DFT results

Ti6IrCu (Pm-3); SevenNet-l3i5 (machine-learned potential); softest optical mode frequency at q = 0 (negative if unstable) 108.0 cm-1
Hg2S3Te2Zn3 (R3m, no. 160); HSE06; calculated electronic band gap 0.65 eV
scandium silver oxide ScAgO2 (P3m1, no. 156); MACE-MPA-0 (machine-learned potential); ΔE_f -2.33 eV per atom
ScPtAuAl intermetallic (F-43m, no. 216); r²SCAN; bulk modulus K 149 GPa
AuIn2SnBi (P3m1); BLYP; calculated electronic band gap 0.00 eV
ZnSbAs (P3m1); GGA-PBEsol; cell volume per atom 21.0 Å³/atom
niobium vanadium silicide NbV2Si6 (C222, no. 21); PET-OMat-S (machine-learned potential) (remark: without LO-TO splitting); top zone-centre optical mode 422 cm-1
Rb2YBiS4 (P2/m); PET-OMAD-S (machine-learned potential); softest optical mode frequency at q = 0 (negative if unstable) 52.50 cm-1